Q: What does r2SCAN give for gallium(II) oxide (I4/mmm)?
A: The volume is 13.6 Å³/atom.

Q: What does HSE06 give for ordered Hg0.5Zn0.5I2 (I4_1cd)?
A: The calculated band gap is 2.73 eV.